DFT results

The step along [-12-10] on the (10-10) surface of Ru [P63/mmc] (unreconstructed, terrace ending in a close pair of planes, one layer high, from the vicinal (30-31) surface with terraces 12.7 Å wide, lowest-energy edge termination in PBEsol, whose least coordinated atom is Ru with 8 neighbours, mean over the Ru atoms with 10 neighbours within 3.15 Å) was studied in DFT-PBEsol, where its outward displacement from the bulk site (normal to the vicinal surface) equals -0.01 Å, its mean change in its bond lengths from the bulk equals -0.6 % and its centre of its occupied d states (relative to the Fermi level) equals -3.01 eV.
The reaction [C2H3O2]* + HfCp2Cl2 → Cl* + [C2H3O2]Hf(C5H5)2Cl (HfCp2Cl2 = dichlorobis(cyclopentadienyl)hafnium) at a full inhibitor layer of acetic acid (bound by AcOH + OH* → C2H3O2* + H2O; 3.4 per nm²), less one molecule per cell, on amorphous SiO2 with 4.1 OH per nm² (1.45 nm² cell, gas at 10 Pa) was studied in transition-state theory on r2SCAN+rVV10 (remark: not checked against measurements; one patch of a glass that a learned potential made; the slab has a lower form; with estimated vibrations), where its log10 of the prefactor of the reaction from the adsorbed state in s⁻¹ (250 °C) equals 11.4 and its log10 of the rate constant of the reaction from the adsorbed state in s⁻¹ (250 °C) equals -11.1.
Zn on Si's site next to interstitial Fe in diamond cubic Si [Fd-3m] (net spin 4 μB at charge 0 and 3 μB at charge -1) was studied in DFT-r2SCAN (remark: such values missed their lab check), where its relaxation energy (charge 0, from the geometry of charge -1) equals 0.07 eV, its Huang Rhys factor (charge 0, from the geometry of charge -1) equals 3.6, its effective phonon energy (charge 0, along the 0/-1 configuration coordinate) equals 18 meV, its relaxation energy (charge -1, from the geometry of charge 0) equals 0.07 eV, its Huang Rhys factor (charge -1, from the geometry of charge 0) equals 3.9 and its effective phonon energy (charge -1, along the 0/-1 configuration coordinate) equals 19 meV.
Within transition-state theory on optB88-vdW//r2SCAN+rVV10, the reaction HfCp(NMe2)3 → Hf(C5H5)(NMe2)2* + NMe2* (HfCp(NMe2)3 = (cyclopentadienyl)tris(dimethylamido)hafnium) on Mo (110), bare (surface cell area 1.12 nm², p = 10 Pa) (remark: r2SCAN+rVV10 missed its lab check on sticking probabilities; crowded by its periodic images; with estimated vibrations) is found to have a log10 of the rate constant of the reaction from the adsorbed state in s⁻¹ (250 °C) of 7.2.